Formula & Space group & Case & Functional & Work function [eV] \\
\hline
(110) Pd$_{3}$Se$_{4}$ surface & C2/m, no. 12 & slab thickness = 10.9 Å & r2SCAN & 5.32 \\